Computed values

1. TlAcTe2 [Fm-3m]: r2SCAN+rVV10 energy of formation -1.26 eV/atom
2. YAl3S6 [P-31m, #162]: r2SCAN+rVV10 energy of formation -1.48 eV/atom
3. LaFeAlGe2 [P3m1, #156]: r2SCAN energy of formation -0.40 eV/atom
4. Sc5Sn3 [P63/mcm]: r2SCAN energy of formation -0.75 eV/atom
5. BaMg4O5 [I-4, #82]: r2SCAN energy of formation -2.74 eV/atom
6. VNi3P3 [Cmc21, #36]: r2SCAN+rVV10 energy of formation -0.60 eV/atom
7. BaAlSn3 [R-3m, #166]: r2SCAN energy of formation -0.35 eV/atom
8. thiospinel MnSc2S4: r2SCAN energy of formation -1.90 eV/atom